Computed values

Q: What does r2SCAN meta-GGA give for tetragonal Zr₃Si₂ in P4/mbm?
A: The shear modulus is 94 GPa and the Young's modulus is 231 GPa.

Task: estimate the r2SCAN meta-GGA result for monoclinic Ag₂GeS₃ in P2₁/c.
Answer: shear modulus 13 GPa and Young's modulus 35 GPa